First-principles data

F/a-HfO$_{2}$ at 6.7 F atoms nm⁻², surface Hf atom (bonded to 3 O and 3 F, and to O of the adsorbate; 2.7 Å below the adsorbate-free surface's top heavy atom) beside intact adsorbed CO2, coverage 0.84 per nm² by r2SCAN ΔSCF on r2SCAN+rVV10 geometries (remark: its lab check passed, but had no case like this; one small patch, and a learned potential made the glass; the surface is metastable, as it has a lower form; its calibration, in a metal, may not carry over; a bond of the surface opens; less sure for a transition metal in a compound) → core-level Hf 4f7/2 binding energy (from the vacuum level of the adsorbate-free surface, calibrated to one measured line) 22.74 eV